When a free-standing (100) film of 3 cation layers cut from antipolar orthorhombic (Pbca) HfO2 (indexed on a 10.0 × 5.2 × 5.0 Å cell, bare) is calculated with r²SCAN+rVV10 (remark: not checked against measurements; it may have no barrier to the lower form; only metastable), the layer-averaged bond length for cation layer 1 (layer 1 at the face with the higher vacuum level) is 2.006 Å, the layer-averaged bond length for cation layer 2 (layer 1 at the face with the higher vacuum level) is 2.124 Å and the layer-averaged bond length for cation layer 3 (layer 1 at the face with the higher vacuum level) is 2.071 Å.

We ran r²SCAN+rVV10 on a free-standing (001) slab of tetragonal (P42/nmc) ZrO₂ with 6 cation layers (indexed on a 3.6 × 3.6 × 5.2 Å cell, with 2 HF taken up on each face per 26 Å² cell) (remark: not checked against measurements; it may have no barrier to the lower form; only metastable) and found that its average bond length in cation layer 1 from the surface (averaged over both surfaces) is 2.122 Å, its average bond length in cation layer 2 from the surface (averaged over both surfaces) is 2.162 Å and its average bond length in cation layer 3 from the surface (averaged over both surfaces) is 2.171 Å.

When free-standing wz-AlN(0001) (bulk space group P6_3mc, thickness of 5 cation layers) (bare, faces named by its polarization as cut) is calculated with r²SCAN+rVV10 (remark: not checked against measurements; the film left that phase as it relaxed, and what it became depends on the search), the average bond length d_avg in cation layer 1 counted from the face on the positive side of the polarization is 1.811 Å, the average bond length d_avg in cation layer 2 counted from the face on the positive side of the polarization is 1.814 Å, the average bond length d_avg in cation layer 3 counted from the face on the positive side of the polarization is 1.818 Å, the average bond length d_avg in cation layer 4 counted from the face on the positive side of the polarization is 1.814 Å and the average bond length d_avg in cation layer 5 counted from the face on the positive side of the polarization is 1.811 Å.

We ran r²SCAN+rVV10 on a polar o-phase (Pca21) Hf₀.₅Zr₀.₅O₂ (001) film with 6 layers of metal ions and vacuum on both sides (polar axis c, Hf and Zr in alternate planes, with 2 × (O replaced by 2 F) on each face per 26 Å² cell, faces named by its polarization as cut) (remark: not checked against measurements; the film left that phase as it relaxed, and what it became depends on the search) and found that its average bond length d_avg in cation layer 1 counted from the face on the positive side of the polarization is 2.086 Å, its average bond length d_avg in cation layer 2 counted from the face on the positive side of the polarization is 2.120 Å, its average bond length d_avg in cation layer 3 counted from the face on the positive side of the polarization is 2.117 Å, its average bond length d_avg in cation layer 4 counted from the face on the positive side of the polarization is 2.117 Å, its average bond length d_avg in cation layer 5 counted from the face on the positive side of the polarization is 2.120 Å and its average bond length d_avg in cation layer 6 counted from the face on the positive side of the polarization is 2.086 Å.

When free-standing wz-ZnO(11-20) (bulk space group P6_3mc, thickness of 10 cation layers) (at -2% biaxial strain, bare) is calculated with r²SCAN+rVV10 (remark: not checked against measurements), the average bond length in cation layer 1 from the surface (averaged over both surfaces) is 1.890 Å, the average bond length in cation layer 2 from the surface (averaged over both surfaces) is 1.960 Å, the average bond length in cation layer 3 from the surface (averaged over both surfaces) is 1.964 Å, the average bond length in cation layer 4 from the surface (averaged over both surfaces) is 1.962 Å and the average bond length in cation layer 5 from the surface (averaged over both surfaces) is 1.961 Å.

When a free-standing α-Al₂O₃(11-20) thin film (corundum, R-3c, 6 cation layers) (indexed on a 4.8 × 4.8 × 13.0 Å cell, in-plane lattice relaxed, with areas as cut, bare) is calculated with r²SCAN+rVV10 (remark: not checked against measurements), the average bond length in cation layer 1 from the surface (averaged over both surfaces) is 1.846 Å, the average bond length in cation layer 2 from the surface (averaged over both surfaces) is 1.894 Å and the average bond length in cation layer 3 from the surface (averaged over both surfaces) is 1.894 Å.

We ran r²SCAN+rVV10 on a free-standing (101) film of 6 cation layers cut from rutile (P42/mnm) SnO2 (with 1 × (3 O replaced by 2 N) on each face per 27 Å² cell) (remark: not checked against measurements) and found that its average bond length in cation layer 1 from the surface (averaged over both surfaces) is 2.058 Å, its average bond length in cation layer 2 from the surface (averaged over both surfaces) is 2.092 Å and its average bond length in cation layer 3 from the surface (averaged over both surfaces) is 2.061 Å.

We ran r²SCAN+rVV10 on the 6-cation-layer brookite TiO₂(001) slab in vacuum (indexed on a 9.2 × 5.4 × 5.1 Å cell, with 2 NH3 taken up on each face per 50 Å² cell) (remark: not checked against measurements) and found that its average bond length in cation layer 1 from the surface (averaged over both surfaces) is 1.912 Å, its average bond length in cation layer 2 from the surface (averaged over both surfaces) is 1.937 Å and its average bond length in cation layer 3 from the surface (averaged over both surfaces) is 1.942 Å.

We ran r²SCAN+rVV10 on an unsupported 6-cation-layer slab model of the rutile (P42/mnm) GeO₂ (100) surface (bare) (remark: not checked against measurements) and found that its average bond length in cation layer 1 from the surface (averaged over both surfaces) is 1.861 Å, its average bond length in cation layer 2 from the surface (averaged over both surfaces) is 1.885 Å and its average bond length in cation layer 3 from the surface (averaged over both surfaces) is 1.888 Å.

We ran r²SCAN+rVV10 on a substrate-free (001) film of beta-Ga₂O₃ (C2/m) made up of 6 cationic layers (indexed on a 12.2 × 3.0 × 5.8 Å cell, 2×1 cell, with 2 NH3 taken up on each face per 37 Å² cell) (remark: not checked against measurements; sensitive to the arrangement of H) and found that its layer-averaged bond length for cation layer 1 (layer 1 at the face with the higher vacuum level) is 1.936 Å, its layer-averaged bond length for cation layer 2 (layer 1 at the face with the higher vacuum level) is 1.930 Å, its layer-averaged bond length for cation layer 3 (layer 1 at the face with the higher vacuum level) is 1.930 Å, its layer-averaged bond length for cation layer 4 (layer 1 at the face with the higher vacuum level) is 1.931 Å, its layer-averaged bond length for cation layer 5 (layer 1 at the face with the higher vacuum level) is 1.931 Å and its layer-averaged bond length for cation layer 6 (layer 1 at the face with the higher vacuum level) is 1.935 Å.